DFT results

Formula  Space group  Case  Method  Remark  Highest-frequency Γ mode without LO–TO splitting [cm-1]
RuCu2Ti  F-43m, No. 216  -  DFT-r2SCAN  without LO-TO splitting  236
Ba2Ca2O2SeTe  P3m1, No. 156  -  DFT-PBEsol  without LO-TO splitting  538
MgSnN2  R3m  -  DFT-PBEsol  without LO-TO splitting  666
Ta4AgPd5  Cmmm, No. 65  -  PET-OMat-S (machine-learned potential)  without LO-TO splitting  192
K2HSBr  P21/m  -  DFT-r2SCAN  without LO-TO splitting  2660
NS  P21/c  -  rev-vdW-DF2  without LO-TO splitting  903
Ir2PtNi  I-4m2, No. 119  -  HSEsol  without LO-TO splitting  244
Hf3TaO  Pm-3m, No. 221  -  MACE-MPA-0 (machine-learned potential)  without LO-TO splitting  449
Sc4Se3STe2  C2  +2% biaxial strain in the (010) plane  DFT-r2SCAN  without LO-TO splitting  286
HgRhF6  R-3  -  DFT-PBEsol  without LO-TO splitting  561
Ti3NbRu4  P4/mmm, No. 123  -  PET-OMat-S (machine-learned potential)  without LO-TO splitting  351
AlSiTe3  P-31m, No. 162  in the unit cell of InSiTe3  rVV10  without LO-TO splitting  465
VWO2  R-3m, No. 166  -  DFT-PBEsol  without LO-TO splitting  607
W3MoC4  Cmm2, No. 35  -  DFT-PBEsol  without LO-TO splitting  694
CaAuZn2Si  I4mm  -2.4% uniaxial strain along [100]  DFT-HSE06  without LO-TO splitting  333
Ga3Sb3Te4Se2  P-1  -  SOGGA  without LO-TO splitting  147
La3ScO  Pm-3m, No. 221  -  SevenNet-l3i5 (machine-learned potential)  without LO-TO splitting  257
CsAuS3  C2/c, No. 15  -  PET-OMat-S (machine-learned potential)  without LO-TO splitting  429
LuBiO3  R-3, No. 148  -  DFT-PBEsol  without LO-TO splitting  549
In4AsP3  Pm-3m, No. 221  uniaxial [110] strain of +1%  GFN1-xTB (tight binding)  without LO-TO splitting  277
niobium(III) nitride (NbN)  Pm-3m, No. 221  -  DFT (LDA)  without LO-TO splitting  541
CdZn4SSe4  R3m, No. 160  -  MACE-MPA-0 (machine-learned potential)  without LO-TO splitting  297
In4GaP2Sb3  R3m, No. 160  ε_biax = +2% in the (0001) plane  SevenNet-l3i5+D3(BJ) (machine-learned potential)  without LO-TO splitting  352
ScY2N3  Immm, No. 71  -  PET-OMat-S (machine-learned potential)  without LO-TO splitting  513